DFT results

Task: estimate the DFT (r2SCAN) result for NbV$_6$Sn$_6$ (space group #191).
Answer: imaginary dielectric function ε$_2$ (interband only) at 0.5 eV 45, imaginary dielectric function ε$_2$ (interband only) at 0.75 eV 40, imaginary dielectric function ε$_2$ (interband only) at 1 eV 30, imaginary dielectric function ε$_2$ (interband only) at 1.25 eV 30, imaginary dielectric function ε$_2$ (interband only) at 1.5 eV 25 and imaginary dielectric function ε$_2$ (interband only) at 2 eV 20

Task: estimate the r2SCAN+rVV10 result for CaCuBi2 (space group P4/nmm).
Answer: imaginary dielectric function ε$_2$ (interband only) at 3 eV 17 and imaginary dielectric function ε$_2$ (interband only) at 5 eV 6.0

Q: What does DFT (r2SCAN) give for Sr$_2$Pd$_4$ZnGa$_3$ (space group #115)?
A: The imaginary dielectric function ε$_2$ (interband only) at 3 eV is 5.8 and the imaginary dielectric function ε$_2$ (interband only) at 5 eV is 4.0.

Task: estimate the DFT (r2SCAN) result for NbNi$_3$Au$_2$ (space group #65).
Answer: imaginary dielectric function ε$_2$ (interband only) at 3 eV 21 and imaginary dielectric function ε$_2$ (interband only) at 5 eV 7.0

Q: What does DFT (r2SCAN) give for LaMg$_2$AuGe (space group #107)?
A: The imaginary dielectric function ε$_2$ (interband only) at 0.5 eV is 15, the imaginary dielectric function ε$_2$ (interband only) at 0.75 eV is 11, the imaginary dielectric function ε$_2$ (interband only) at 1 eV is 38, the imaginary dielectric function ε$_2$ (interband only) at 1.25 eV is 25, the imaginary dielectric function ε$_2$ (interband only) at 1.5 eV is 27 and the imaginary dielectric function ε$_2$ (interband only) at 2 eV is 26.

Task: estimate the DFT (r2SCAN) result for TaRu$_3$ (space group #62).
Answer: imaginary dielectric function ε$_2$ (interband only) at 0.5 eV 144, imaginary dielectric function ε$_2$ (interband only) at 0.75 eV 108, imaginary dielectric function ε$_2$ (interband only) at 1 eV 69, imaginary dielectric function ε$_2$ (interband only) at 1.25 eV 54, imaginary dielectric function ε$_2$ (interband only) at 1.5 eV 52 and imaginary dielectric function ε$_2$ (interband only) at 2 eV 41

Q: What does DFT (r2SCAN) give for Ca$_2$Ni$_3$PdSn$_4$ (space group #115)?
A: The imaginary dielectric function ε$_2$ (interband only) at 0.5 eV is 94, the imaginary dielectric function ε$_2$ (interband only) at 0.75 eV is 50, the imaginary dielectric function ε$_2$ (interband only) at 1 eV is 28, the imaginary dielectric function ε$_2$ (interband only) at 1.25 eV is 19, the imaginary dielectric function ε$_2$ (interband only) at 1.5 eV is 19 and the imaginary dielectric function ε$_2$ (interband only) at 2 eV is 9.8.

Task: estimate the DFT (r2SCAN) result for V$_2$Rh$_3$Pd (space group #65).
Answer: imaginary dielectric function ε$_2$ (interband only) at 3 eV 25 and imaginary dielectric function ε$_2$ (interband only) at 5 eV 6.4

Task: estimate the DFT (r2SCAN) result for YNiZnGe2 (space group I-4m2).
Answer: imaginary dielectric function ε$_2$ (interband only) at 0.5 eV 1.9, imaginary dielectric function ε$_2$ (interband only) at 0.75 eV 25, imaginary dielectric function ε$_2$ (interband only) at 1 eV 48, imaginary dielectric function ε$_2$ (interband only) at 1.25 eV 29, imaginary dielectric function ε$_2$ (interband only) at 1.5 eV 28 and imaginary dielectric function ε$_2$ (interband only) at 2 eV 15

Task: estimate the DFT (r2SCAN) result for BaNiRuP2 (space group I-4m2).
Answer: imaginary dielectric function ε$_2$ (interband only) at 0.5 eV 29, imaginary dielectric function ε$_2$ (interband only) at 0.75 eV 24, imaginary dielectric function ε$_2$ (interband only) at 1 eV 15, imaginary dielectric function ε$_2$ (interband only) at 1.25 eV 16, imaginary dielectric function ε$_2$ (interband only) at 1.5 eV 13 and imaginary dielectric function ε$_2$ (interband only) at 2 eV 11

Q: What does DFT (r2SCAN) give for TaNbGe (space group #69)?
A: The imaginary dielectric function ε$_2$ (interband only) at 3 eV is 16 and the imaginary dielectric function ε$_2$ (interband only) at 5 eV is 11.

Q: What does DFT (r2SCAN) give for Zr2Ni2Si3 (space group Cmcm)?
A: The imaginary dielectric function ε$_2$ (interband only) at 3 eV is 14 and the imaginary dielectric function ε$_2$ (interband only) at 5 eV is 12.

Q: What does DFT (r2SCAN) give for MoNi$_6$Zn (space group #25)?
A: The imaginary dielectric function ε$_2$ (interband only) at 3 eV is 16 and the imaginary dielectric function ε$_2$ (interband only) at 5 eV is 6.6.

Task: estimate the DFT (r2SCAN) result for Ca3Ag2Ge (space group P-3m1).
Answer: imaginary dielectric function ε$_2$ (interband only) at 3 eV 8.0 and imaginary dielectric function ε$_2$ (interband only) at 5 eV 4.2

Q: What does DFT (r2SCAN) give for Zr3RuN (space group Cmcm)?
A: The imaginary dielectric function ε$_2$ (interband only) at 0.5 eV is 70, the imaginary dielectric function ε$_2$ (interband only) at 0.75 eV is 42, the imaginary dielectric function ε$_2$ (interband only) at 1 eV is 35, the imaginary dielectric function ε$_2$ (interband only) at 1.25 eV is 29, the imaginary dielectric function ε$_2$ (interband only) at 1.5 eV is 27 and the imaginary dielectric function ε$_2$ (interband only) at 2 eV is 20.

Task: estimate the r2SCAN+rVV10 result for Ca$_2$Ni (space group #12).
Answer: imaginary dielectric function ε$_2$ (interband only) at 0.5 eV 58, imaginary dielectric function ε$_2$ (interband only) at 0.75 eV 37, imaginary dielectric function ε$_2$ (interband only) at 1 eV 28, imaginary dielectric function ε$_2$ (interband only) at 1.25 eV 22, imaginary dielectric function ε$_2$ (interband only) at 1.5 eV 17 and imaginary dielectric function ε$_2$ (interband only) at 2 eV 12

Task: estimate the DFT (r2SCAN) result for Sc$_2$Zn$_2$Al (space group #127).
Answer: imaginary dielectric function ε$_2$ (interband only) at 0.5 eV 33, imaginary dielectric function ε$_2$ (interband only) at 0.75 eV 24, imaginary dielectric function ε$_2$ (interband only) at 1 eV 30, imaginary dielectric function ε$_2$ (interband only) at 1.25 eV 35, imaginary dielectric function ε$_2$ (interband only) at 1.5 eV 23 and imaginary dielectric function ε$_2$ (interband only) at 2 eV 18

Task: estimate the DFT (r2SCAN) result for Sr$_2$Zn$_3$In$_5$ (space group #115).
Answer: imaginary dielectric function ε$_2$ (interband only) at 0.5 eV 42, imaginary dielectric function ε$_2$ (interband only) at 0.75 eV 29, imaginary dielectric function ε$_2$ (interband only) at 1 eV 19, imaginary dielectric function ε$_2$ (interband only) at 1.25 eV 19, imaginary dielectric function ε$_2$ (interband only) at 1.5 eV 27 and imaginary dielectric function ε$_2$ (interband only) at 2 eV 26

Q: What does DFT (r2SCAN) give for Au$_3$GeBi (space group #74)?
A: The imaginary dielectric function ε$_2$ (interband only) at 3 eV is 12 and the imaginary dielectric function ε$_2$ (interband only) at 5 eV is 6.1.

Task: estimate the DFT (r2SCAN) result for Y$_2$AuSi$_2$ (space group #127).
Answer: imaginary dielectric function ε$_2$ (interband only) at 3 eV 14 and imaginary dielectric function ε$_2$ (interband only) at 5 eV 7.6

Task: estimate the DFT (r2SCAN) result for SrAgZn$_2$In (space group #44).
Answer: imaginary dielectric function ε$_2$ (interband only) at 3 eV 6.5 and imaginary dielectric function ε$_2$ (interband only) at 5 eV 4.0

Q: What does DFT (r2SCAN) give for SrMg3Pd (space group Pm-3m)?
A: The imaginary dielectric function ε$_2$ (interband only) at 3 eV is 8.0 and the imaginary dielectric function ε$_2$ (interband only) at 5 eV is 2.4.

Q: What does DFT (r2SCAN) give for ordered Hf$_2$Ga$_{0.5}$Al$_{0.5}$ (space group #124)?
A: The imaginary dielectric function ε$_2$ (interband only) at 0.5 eV is 54, the imaginary dielectric function ε$_2$ (interband only) at 0.75 eV is 32, the imaginary dielectric function ε$_2$ (interband only) at 1 eV is 23, the imaginary dielectric function ε$_2$ (interband only) at 1.25 eV is 20, the imaginary dielectric function ε$_2$ (interband only) at 1.5 eV is 15 and the imaginary dielectric function ε$_2$ (interband only) at 2 eV is 13.

Q: What does DFT (r2SCAN) give for ordered La$_3$In$_{0.5}$Ga$_{0.5}$ (space group #123)?
A: The imaginary dielectric function ε$_2$ (interband only) at 0.5 eV is 54, the imaginary dielectric function ε$_2$ (interband only) at 0.75 eV is 45, the imaginary dielectric function ε$_2$ (interband only) at 1 eV is 47, the imaginary dielectric function ε$_2$ (interband only) at 1.25 eV is 41, the imaginary dielectric function ε$_2$ (interband only) at 1.5 eV is 37 and the imaginary dielectric function ε$_2$ (interband only) at 2 eV is 27.

Task: estimate the DFT (r2SCAN) result for FePd$_3$Pt$_4$ (space group #139).
Answer: imaginary dielectric function ε$_2$ (interband only) at 3 eV 12 and imaginary dielectric function ε$_2$ (interband only) at 5 eV 4.6

Q: What does DFT (r2SCAN) give for Ca5Al2Sn5 (space group C2/m)?
A: The imaginary dielectric function ε$_2$ (interband only) at 3 eV is 15 and the imaginary dielectric function ε$_2$ (interband only) at 5 eV is 5.5.

Q: What does DFT (r2SCAN) give for Y$_4$Ru$_2$Ag (space group #166)?
A: The imaginary dielectric function ε$_2$ (interband only) at 3 eV is 11 and the imaginary dielectric function ε$_2$ (interband only) at 5 eV is 8.2.

Task: estimate the DFT (r2SCAN) result for SrPdAuGa$_2$ (space group #129).
Answer: imaginary dielectric function ε$_2$ (interband only) at 3 eV 6.5 and imaginary dielectric function ε$_2$ (interband only) at 5 eV 6.5

Q: What does DFT (r2SCAN) give for Y5Se2S5 (space group C2/m)?
A: The imaginary dielectric function ε$_2$ (interband only) at 0.5 eV is 1.5, the imaginary dielectric function ε$_2$ (interband only) at 0.75 eV is 4.4, the imaginary dielectric function ε$_2$ (interband only) at 1 eV is 4.2, the imaginary dielectric function ε$_2$ (interband only) at 1.25 eV is 3.2, the imaginary dielectric function ε$_2$ (interband only) at 1.5 eV is 2.0 and the imaginary dielectric function ε$_2$ (interband only) at 2 eV is 0.87.

Q: What does DFT (r2SCAN) give for FeNiAl$_2$ (space group #225)?
A: The imaginary dielectric function ε$_2$ (interband only) at 0.5 eV is 49, the imaginary dielectric function ε$_2$ (interband only) at 0.75 eV is 41, the imaginary dielectric function ε$_2$ (interband only) at 1 eV is 35, the imaginary dielectric function ε$_2$ (interband only) at 1.25 eV is 30, the imaginary dielectric function ε$_2$ (interband only) at 1.5 eV is 30 and the imaginary dielectric function ε$_2$ (interband only) at 2 eV is 17.

Q: What does DFT (r2SCAN) give for La$_2$Sc$_4$Sn$_3$O$_2$ (space group #139)?
A: The imaginary dielectric function ε$_2$ (interband only) at 0.5 eV is 28, the imaginary dielectric function ε$_2$ (interband only) at 0.75 eV is 20, the imaginary dielectric function ε$_2$ (interband only) at 1 eV is 16, the imaginary dielectric function ε$_2$ (interband only) at 1.25 eV is 15, the imaginary dielectric function ε$_2$ (interband only) at 1.5 eV is 13 and the imaginary dielectric function ε$_2$ (interband only) at 2 eV is 14.

Task: estimate the DFT (r2SCAN) result for NbW2Mo8 (space group C2/m).
Answer: imaginary dielectric function ε$_2$ (interband only) at 3 eV 23 and imaginary dielectric function ε$_2$ (interband only) at 5 eV 24